First-principles data

compound	system	functional	remark	decadic logarithm of the barrier-crossing rate constant in s⁻¹ from the adsorbed state at 25 °C	decadic logarithm of the barrier-crossing rate constant in s⁻¹ from the adsorbed state at 250 °C	decadic logarithm of the barrier-crossing rate constant in s⁻¹ from the adsorbed state at 600 °C
hydroxylated α-cristobalite SiO₂(101) (4.9 OH/nm², single silanols)	etch step (*O)3Si(SH) + HF(g) + H2O(g) → (*O)2SiF(SH) + *OH + H2O(g) (HF breaking the Si-O back bond, with H2O as the proton's relay), A_cell = 1.63 nm²	transition-state theory on RPBE//r2SCAN+rVV10	r2SCAN+rVV10 missed its lab check on barriers; the products lie above the transition state	-15.9	-3.5	3.1